Relaxed structures from a DFT study of Zn on Sn's site next to Zn on Sn's site in SnO2 (P42/mnm)

They can include metastable forms, forms that only their symmetry keeps from distorting, and reference structures, such as a clean host or a free molecule. Many lattices were held, and may come from another functional. Learned potentials proposed many of the starting structures, and made any amorphous part.

A supercell with the defect (80 O, 38 Sn and 2 Zn atoms, charge -3, net moment 1 μB), relaxed in HSE06:
120
Lattice="9.5191 -4.7596 -6.4013 -4.7596 -9.5191 6.4013 -9.5191 4.7596 -6.4013" pbc="T T T"
O 0.95 -0.945 -11.153
O 1.433 -3.322 -9.565
O -1.448 -1.465 -9.605
O -3.32 1.465 -9.588
Sn 2.363 -2.372 -8.063
O -3.833 -5.67 -8.008
O 3.83 -3.855 -7.994
O -0.945 -3.842 -7.993
Sn -2.381 -2.378 -8.004
O -3.841 -0.923 -7.998
O 0.897 -0.889 -7.999
O -5.695 0.914 -8.009
O -3.264 -8.044 -6.395
O -1.441 -6.189 -6.403
O 3.298 -6.237 -6.399
Sn -4.759 -4.769 -6.402
Sn 4.759 -4.762 -6.409
Sn 0.006 -4.75 -6.407
O -3.301 -3.311 -6.404
O 1.451 -3.29 -6.408
O 6.202 -3.294 -6.4
O -6.221 -1.483 -6.416
O -1.455 -1.461 -6.404
Sn -4.785 0.015 -6.393
O -8.067 1.423 -6.434
O -3.294 1.458 -6.406
O -5.692 -8.579 -4.753
O -0.894 -8.58 -4.791
O 3.838 -8.599 -4.804
Sn -7.111 -7.173 -4.8
Sn -2.382 -7.153 -4.826
Sn 2.361 -7.163 -4.804
Sn 7.148 -7.126 -4.826
O -3.833 -5.669 -4.794
O 0.925 -5.687 -4.805
O 5.662 -5.68 -4.791
O -5.675 -3.831 -4.802
O -0.92 -3.836 -4.802
O 3.825 -3.848 -4.81
Sn -7.142 -2.376 -4.802
Sn -2.381 -2.384 -4.795
Sn 2.372 -2.377 -4.8
O -8.616 -0.955 -4.802
O -3.824 -0.952 -4.809
O 0.922 -0.913 -4.799
O -5.654 0.854 -4.799
Zn -7.059 2.291 -4.808
O -1.44 -10.965 -3.162
Sn -0.021 -9.569 -3.2
Sn -4.804 -9.466 -3.196
Sn 4.764 -9.517 -3.205
O -3.279 -8.073 -3.2
O 1.455 -8.09 -3.202
O 6.21 -8.047 -3.211
O -6.219 -6.2 -3.191
O -1.462 -6.216 -3.218
O 3.292 -6.234 -3.206
Sn -9.52 -4.781 -3.206
Sn -4.753 -4.753 -3.198
Sn 0.008 -4.758 -3.202
Sn 4.736 -4.751 -3.193
O -8.056 -3.321 -3.21
O -3.299 -3.304 -3.183
O 1.47 -3.323 -3.21
O -6.217 -1.488 -3.189
O -1.46 -1.466 -3.213
O -10.965 -1.445 -3.184
Sn -9.494 0.026 -3.199
Sn -4.773 0.005 -3.215
O -3.318 1.472 -3.21
Sn 2.405 -11.922 -1.605
O 0.96 -10.441 -1.591
O -5.694 -8.573 -1.572
O -0.89 -8.579 -1.585
O 3.842 -8.595 -1.603
Sn 2.363 -7.158 -1.605
Sn -7.149 -7.126 -1.598
Sn -2.353 -7.138 -1.602
O -8.569 -5.661 -1.608
O -3.837 -5.698 -1.604
O 0.898 -5.724 -1.614
O -5.691 -3.851 -1.598
O -0.946 -3.868 -1.619
O -10.408 -3.818 -1.623
Sn -11.905 -2.402 -1.583
Sn -7.157 -2.398 -1.597
Sn -2.347 -2.353 -1.581
O -8.604 -0.944 -1.589
O -3.846 -0.924 -1.612
O 0.925 -0.916 -1.649
Sn 2.333 -2.339 -1.544
O -1.467 -10.981 -0.008
O 3.296 -10.961 0.004
Sn 0.009 -9.55 -0.002
Sn -4.751 -9.513 0.015
O 1.467 -8.085 0.006
O -3.287 -8.046 0.004
O -10.947 -6.223 -0.031
O -6.208 -6.217 0.004
O -1.445 -6.199 -0.003
Sn -9.566 -4.796 0.001
Sn -4.755 -4.766 -0.002
Sn 0.032 -4.72 -0.001
O -8.072 -3.326 -0.001
O -3.33 -3.312 -0.009
O -1.471 -1.483 0.013
O 0.938 -10.46 1.6
O -5.677 -8.594 1.602
O -0.906 -8.601 1.592
Sn -7.143 -7.144 1.602
Sn -2.347 -7.12 1.606
O -8.57 -5.671 1.592
O -3.828 -5.677 1.6
O -0.95 -3.863 1.605
O -1.439 -10.999 3.19
Sn -4.752 -9.512 3.246
O -3.283 -8.039 3.181
O -6.224 -6.189 3.183
O -5.704 -8.56 4.739
Zn -4.803 -9.464 6.347
